Calculated properties

GeTa3C3Sn (Amm2)
functional: PET-OMat-S (machine-learned potential)
bulk modulus B: 116 GPa

Be4CdTe5 (beryllium cadmium telluride) (#119)
functional: r2SCAN meta-GGA
bulk modulus B: 55 GPa

BaAgBiSe3 (barium silver bismuth selenide) (#11)
functional: MACE-MPA-0+D3(BJ) (machine-learned potential)
bulk modulus B: 39 GPa

SnHfO3 (tin hafnium oxide) (#221)
functional: MACE-MPA-0 (machine-learned potential)
bulk modulus B: 165 GPa

Ta2Mo3N5 (P-6m2)
functional: GGA-PBEsol
bulk modulus B: 367 GPa

intermetallic V2Co3Ni (#65)
functional: GGA-PBEsol
bulk modulus B: 259 GPa

LiVO3 (Cm)
functional: r2SCAN meta-GGA
bulk modulus B: 45 GPa

Cu2MgSiS2Se2 (#5)
functional: PET-OMAD-S (machine-learned potential)
bulk modulus B: 73 GPa

ordered Mg0.5Cd0.5RhN (#123)
functional: PET-OMAD-S (machine-learned potential)
bulk modulus B: 150 GPa

Hf2CSi (#194)
functional: HSE06 hybrid DFT
bulk modulus B: 172 GPa

intermetallic CoPt8 (#139)
functional: EAM (force field)
bulk modulus B: 288 GPa

Ir2In3 (P-3m1)
functional: GGA-PBEsol
bulk modulus B: 151 GPa

MnPtH6 (manganese platinum hydride) (#148)
functional: GGA-PBEsol
bulk modulus B: 40 GPa

Ge3HfO8 (#10)
functional: GGA-PBEsol
bulk modulus B: 230 GPa

YScInN3 (P3m1)
functional: PET-MAD-S 1.6 (machine-learned potential)
bulk modulus B: 173 GPa

V2CGa (#166)
functional: GGA-PBEsol
bulk modulus B: 183 GPa

HfTaMg2 (P4/mmm)
functional: PET-OMat-S (machine-learned potential)
bulk modulus B: 82 GPa

RhGeO4 (#65)
functional: HSE06 hybrid DFT
bulk modulus B: 267 GPa

Sc4TiNbIn6 (I4/mmm)
functional: PET-OMat-S (machine-learned potential)
bulk modulus B: 80 GPa

BaIrNiAu (R3m)
functional: MACE-MPA-0 (machine-learned potential)
bulk modulus B: 69 GPa

ScHfN2 (scandium hafnium nitride) (#194)
functional: MACE-MPA-0 (machine-learned potential)
bulk modulus B: 218 GPa

Ga3SbNAs3 (#38)
functional: PET-MAD-S 1.6 (machine-learned potential)
bulk modulus B: 58 GPa

intermetallic Ti2MoRu (#225)
functional: GGA-PBEsol
bulk modulus B: 209 GPa

Ta3NbW2C3 (tantalum niobium tungsten carbide) (#156)
functional: PET-OMat-S (machine-learned potential)
bulk modulus B: 254 GPa

ZrAgAl (I4mm)
functional: MACE-MPA-0 (machine-learned potential)
bulk modulus B: 105 GPa

Na2PbSnCl6 (sodium lead tin chloride) (#146)
functional: B3LYP+SOC
bulk modulus B: 8 GPa

intermetallic AgHg2Ga (#160)
functional: PET-MAD-S 1.6 (machine-learned potential)
bulk modulus B: 50 GPa

Zr2HfS5Se (#156)
functional: rVV10
bulk modulus B: 39 GPa

Ca2Ir2AlSi (calcium iridium aluminum silicide) (#99)
functional: GGA-PBEsol
bulk modulus B: 74 GPa

ordered Mg0.25Zn0.75Se0.25Te0.75 (#160)
functional: PET-MAD-S 1.6 (machine-learned potential)
bulk modulus B: 47 GPa

ZrTiSi (zirconium titanium silicide) (#139)
functional: PET-OMat-S (machine-learned potential)
bulk modulus B: 125 GPa

Mg5SSe4 (Immm)
functional: PET-OMat-S (machine-learned potential)
bulk modulus B: 63 GPa